Crystal & Space group & System & Theory & Work function φ [eV] \\
\hline
CaMnRuGe2 & I-4m2 & (100) surface, 8.0 Å film & PBEsol & 4.07 \\
Ag$_{2}$FeLa$_{5}$ & - & (010)-oriented film, ~12 Å thick, indexed on the ordered crystal's axes, outermost La replaced by Y & vdW-DF3-opt1 & 3.29 \\
AlZn$_{3}$Ca(1 0 0) slab & I4mm & 8.3 Å thin film & r²SCAN & 3.81 \\
Sn$_{2}$RhLa(1 0 0) slab & Cmcm & 9.0 Å thin film & HSE06 & 3.76 \\
Sn$_{6}$Au$_{3}$NiPd$_{2}$(1 0 0) slab & C2/m & 10.8 Å thin film & HSE06 & 4.27 \\
Zn$_{2}$Pt$_{3}$V & - & (110)-oriented film, ~8 Å slab cut parallel to {110} of the tetragonal parent structure, with Pd occupying the outermost Pt sites & HSEsol & 4.54 \\
La2Pd2In & P4/mbm & (100) surface, 3.9 Å film & MVS & 2.40 \\
ZrPdGe & Pnma & (001) surface, 3.8 Å film & r²SCAN & 3.49 \\